Calculated properties

Formula; Symmetry; Case; Method; Ionization potential [eV]
cristobalite-like GeSe2; I-42d; (112) surface, ending in 1.5 Se (out of 2 Se) over Ge, from the bulk band edges; r²SCAN+rVV10; 6.16
(100)-oriented monoclinic Rb₂GeB₄O₉ surface; #4; outermost layer O, subsurface O, from the bulk band edges; hybrid DFT (HSE06); 6.80
(010)-oriented monoclinic InMg₂AgSe₄ surface; #8; outermost layer InMg2AgSe4, subsurface InMg2AgSe4, from the bulk band edges; r²SCAN+rVV10; 5.44
(010)-oriented orthorhombic VYO₄ surface; #63; outermost layer half a plane of Y, subsurface 2 O, from the bulk band edges; hybrid DFT (HSE06); 7.91